Calculated properties

ordered Mg$_{0.75}$Cd$_{0.25}$Te (P$\bar{4}$3m, no. 215), Rh at the Cd position (RhCd), ordered alloy by r2SCAN+rVV10 (remark: the spin is unsure) -> unpaired electrons (charge +2) 1, unpaired electrons (charge +1) 2, unpaired electrons (charge 0) 3, unpaired electrons (charge -1) 2, local moment on the Rh atom (charge +2, in its PAW sphere) 0.48 μB, local moment on the Rh atom (charge +1, in its PAW sphere) 1.14 μB
one F atom on free-standing monovacancy (V_C) graphene by RPBE-D3(0) on r2SCAN+rVV10 geometries (remark: barely checked against measurements) -> energy relative to an adatom on the pristine sheet (at its deepest site) -3.08 eV
α-cristobalite SiO2(101) with 4.9 single silanols per nm², C atom (bonded to 3 C) of intact adsorbed Sc(MeCp)3, coverage 0.61 per nm² by r2SCAN+rVV10 (remark: partly dissociated, with a bond stretched by over 18%) -> shortest bond length C-C 1.40 Å, longest bond length C-C 1.50 Å, height above the adsorbate-free surface's top heavy atom 2.5 Å
4H-SiC (P63mc), interstitial Cl, 4H polytype, charge +1, no free-carrier scattering, 1e20 defects/cm³ by HSE06 (partly with r2SCAN force constants) + T-matrix and Boltzmann transport (remark: the same calculation in r2SCAN missed its lab check on dopants that give free carriers; the defect's scattering is probably a little low) -> mean phonon-defect scattering rate (2 THz) 0.20 ns⁻¹, mean phonon-defect scattering rate (3 THz) 1.5 ns⁻¹, mean phonon-defect scattering rate (4 THz) 16 ns⁻¹, mean phonon-defect scattering rate (6 THz) 92 ns⁻¹, mean phonon-defect scattering rate (8 THz) 110 ns⁻¹, mean phonon-defect scattering rate (12 THz) 92 ns⁻¹
non-crystalline In–Ga–Zn oxide with [In]:[Ga]:[Zn] = 3:2:1, O atom (neighbours Ga at 1.90 Å (which has 4 O), In at 2.28 Å (5 O), In at 2.34 Å (6 O), In at 2.35 Å (5 O); 2.48 Å from the defect) at an O vacancy (charge 0; the missing O was bonded to 4 In; nearest metals In at 1.7 Å, In at 2.1 Å, In at 2.1 Å, In at 2.3 Å and Ga at 3.3 Å) by LAK with a full core hole on r2SCAN geometries (remark: such values missed their lab check; a learned potential made the glass) -> shift of the onset of the O K-edge absorption (relative to the same atom without the defect) -0.47 eV, shift of the centroid of the O K-edge absorption (relative to the same atom without the defect) -0.15 eV
vacancy-mediated diffusion of substitutional Mg paired with a vacancy on the Ru sublattice along the Σ3 (112)[1$\bar{1}$0] symmetric tilt boundary of CsCl-type RuAl by r²SCAN (remark: not checked against measurements) -> migration barrier (along [1-10]) 2.63 eV, migration barrier (along [11-1]) 3.71 eV, migration barrier in the easiest direction minus the bulk's 0.29 eV, migration barrier in the easiest direction minus the bulk's, plus the segregation energy -0.66 eV
gas-phase dissociative electron attachment e⁻ + MgCl(NEt2) → Mg(NEt2)⁻ + Cl by CCSD(T)//ωB97X-D3(BJ) (remark: not checked against measurements) -> thermochemical threshold energy at 0 K 3.82 eV
OsAl (Pm$\bar{3}$m, no. 221), freestanding nanowire (growth direction [110], diameter 0.8 nm), modeled as a periodic Al$_8$Os$_8$ cell of 16 atoms by r²SCAN (remark: partly reconstructed from the ideal cut; magnetic here, unlike the bulk, perhaps spuriously) -> mean change in bond length on relaxing from the ideal cut 0.2 %, largest distance between nuclei across the wire 7.9 Å
bare Ir(111), band of the C-H stretch of CH3 bonded to N (the higher in wavenumber of 2 such; 2 modes per cell) at the reacting site after the step SiMe3* → SiMe2* + Me* (earlier: SiMe3(NMe2) dissociates at its bond to NMe2), 1.0 nm² cell by GGA-PBEsol (remark: not checked against measurements; the product may have lower forms) -> infrared intensity (per cell, field normal to the surface) 18 km/mol
indium zinc oxide (amorphous, 1 In per 3 Zn), O atom (bonded to 2 In and 2 Zn; to 2 In and 1 Zn without the defect; 3.83 Å from the defect) at interstitial H (charge +1; as a hydroxyl; nearest metals Zn at 2.3 Å, Zn at 2.4 Å, Zn at 2.5 Å, Zn at 2.8 Å and In at 3.3 Å) by HSE06 on r2SCAN geometries (remark: such values missed their lab check; a learned potential made the glass; includes a lasting rearrangement of the glass; the sign means little, as η is near 1) -> quadrupole coupling C_Q of ¹⁷O -3.07 MHz
clean Mo(110), surface Mo atom (bonded to 10 Mo, and to O and Ti of the adsorbate; 0.1 Å above the adsorbate-free surface's top heavy atom; one of 2 alike) beside intact adsorbed Ti(OMe)4, θ = 0.89 nm⁻² by r2SCAN+rVV10 -> shortest bond length Mo-Mo 2.67 Å, longest bond length Mo-Mo 3.34 Å, bond length Mo-O (to the adsorbate) 2.16 Å, bond length Mo-Ti (to the adsorbate) 2.64 Å
bare WC(0001), ending in W, ordered monolayer of the phosphonic acid C12H27O3P (R-PO(OH)2 → RPO3H* + ½ H2, R = dodecyl) by BEEF-vdW on rev-vdW-DF2 geometries (remark: this kind of calculation missed its lab check) -> packing density with the lowest energy per molecule (out of 3.42, 3.9 and 4.55) 4.55 molecules/nm²
Si(100)-(2×1), with one H on each dimer atom, after adding 5.1 HCl per nm², one impact of a neutral 25 eV Ar atom, incident along the surface normal, aim point 0.1 Å from the topmost Si, trajectory 1.65 Å from Cl (1.1 Å above the top) and 0.10 Å from a top Si, T = 0 K, depth measured down from the topmost host atom (negative above) by r2SCAN molecular dynamics (remark: one trajectory, not a mean) -> kinetic energy of the slab (at 1.2 fs) 0.00 eV, kinetic energy of the slab (at 7.1 fs) 0.00 eV, kinetic energy of the slab (at 13 fs) 0.01 eV, kinetic energy of the slab (at 19 fs) 0.24 eV, kinetic energy of the slab (at 26.9 fs) 2.93 eV, kinetic energy of the slab (at 31.5 fs) 7.00 eV
non-crystalline In–Ga–Zn oxide with [In]:[Ga]:[Zn] = 2:1:3, O atom (bonded to 1 In, 1 Ga and 2 Zn at 1.85 to 2.30 Å), sample 7, generated by quenching, no defect introduced by r2SCAN with semicore states (remark: such values missed their lab check; a learned potential made the glass) -> quadrupole coupling C_Q of ¹⁷O 1.84 MHz
acetylacetone (enol) adsorbed on graphite(0001), coverage 0.77 per nm², intact by r2SCAN+rVV10 -> shortest nonbonded distance from adsorbate H to surface C 2.82 Å
gas-phase ligand-exchange TS for SiH(CH$_3$)$_3$ + SiH$_4$ → SiH$_2$(CH$_3$)$_2$ + SiH$_3$CH$_3$, via the spin-singlet route by ωB97X-D3(BJ) -> Si-C distance (forming bond) 2.11 Å, Si-C Mayer bond order (forming bond) 0.60
m-HfO$_2$, vacancy–Si defect pair (VO–SiHf), 3-fold Hf-coordinated O site, mean distance 2.08 Å, total magnetic moment 1 μB for q = +1 and 0 μB for q = 0, metastable configuration for q = 0 by DD-r2SCAN (remark: one charge is never the lowest (negative U); the host also self-traps holes; such values missed their lab check) -> emission width at 0 K (hole capture at charge 0) 0.58 eV
the reactant complex of the gas-phase insertion RhCl3 + SiHCl → Rh(SiHCl2)Cl2, singlet by ωB97X-D3(BJ) -> Rh-Cl distance (additional bond between the two reactants) 2.39 Å, Rh-Cl Mayer bond order (additional bond between the two reactants) 0.56, total Hirshfeld charge on the first reactant's atoms 0.06 e
Al4Sb3As (P-43m), interstitial Ta, an ordered alloy by DD-RSH-CAM (remark: a lower state may be missing; spin-orbit coupling matters here, and is left out; less sure for a partly filled d or f shell; this method missed its lab check) -> transition level above valence band (+2/+1) 0.84 eV, transition level below conduction band (+2/+1) 0.64 eV, transition level above valence band (+1/0) 1.21 eV, transition level below conduction band (+1/0) 0.27 eV
non-crystalline In–Ga–Zn oxide with [In]:[Ga]:[Zn] = 2:1:1, O atom (of a hydroxyl; neighbours In at 2.12 Å (which has 6 O), In at 2.12 Å (6 O); H at 0.966 Å; 0.97 Å from the defect) at interstitial H (charge +1; as a hydroxyl; nearest metals In at 2.5 Å, In at 2.5 Å, Ga at 2.5 Å, Ga at 2.5 Å and In at 2.9 Å) by HSE06 on r2SCAN geometries (remark: such values missed their lab check; a learned potential made the glass) -> quadrupole coupling C_Q of ¹⁷O -6.28 MHz, field-gradient asymmetry η 0.15
sapphire (Al$_2$O$_3$), vacancy–Ga defect pair (VO–GaAl), charge -1, spin 1/2, about C1 symmetry, nucleus: Al with 5 O at 1.87 to 2.02 Å, 2.59 Å from the atom with the most spin by DD-PBE0 on HSE06 geometries (remark: the isotropic part lacks core polarization) -> isotropic ²⁷Al hyperfine coupling a 607 MHz, axial ²⁷Al hyperfine coupling b (A∥ = a + 2b) 23.8 MHz
pristine GaAs(110), surface Ga atom (bonded to 3 As, and to O of the adsorbate; 0.3 Å below the adsorbate-free surface's top heavy atom) beside the adsorbed product of the step MeOH → OMe* + H* (MeOH dissociates at a bond to H), θ = 0.74 nm⁻² by r2SCAN ΔSCF on r2SCAN+rVV10 geometries (remark: its lab check passed, but had no case like this; the product may have lower forms) -> core-level Ga 2p3/2 binding-energy shift (relative to the substrate's own line) -0.21 eV, initial-state part of the Ga 2p3/2 shift (relative to the substrate's own line) -0.69 eV, final-state (screening) part of the Ga 2p3/2 shift (relative to the substrate's own line) 0.48 eV
gas-phase dissociative ionization e⁻ + FeCpEt(CO)2 → FeCpEt(CO)⁺ + CO + 2 e⁻ by r2SCAN-D4//ωB97X-D3(BJ) (remark: not checked against measurements) -> thermochemical threshold energy at 0 K 8.44 eV
gallium zinc oxide (amorphous, 2 Ga per 1 Zn), O atom (of a hydroxyl; neighbours Ga at 1.94 Å (which has 5 O), Ga at 2.01 Å (5 O); H at 0.983 Å; 0.98 Å from the defect) at interstitial H (charge +1; as a hydroxyl; nearest metals Ga at 2.4 Å, Ga at 2.5 Å, Zn at 2.8 Å, Zn at 2.9 Å and Zn at 3.3 Å), 1 eV line broadening, absolute energy scale set by the measured peak of ZnO by LAK with a full core hole on r2SCAN geometries (remark: such values missed their lab check; a learned potential made the glass; includes a lasting rearrangement of the glass) -> onset of the O K-edge absorption (where the cross-section reaches 0.25 Mb) 533.92 eV, centroid of the O K-edge absorption (over 528 to 548 eV) 539.43 eV, peak energy of the O K-edge absorption (1st of 2 peaks) 537.1 eV, peak energy of the O K-edge absorption (2nd of 2 peaks) 544.9 eV